DFT results

niobium nitride in P-6m2, No. 187, Al diffusion by exchange with a vacancy, substitutional on the Nb site, paired with a Nb vacancy, chemical potentials limited by the elemental phases or spontaneous vacancy formation, competing compounds neglected / PBEsol on r²SCAN geometries (remark: the same calculation in r2SCAN missed its lab check; diffusion in real samples may be far faster) / activation energy for diffusion including vacancy formation in the niobium-rich limit 6.07 eV / activation energy for diffusion including vacancy formation in the nitrogen-rich limit 3.41 eV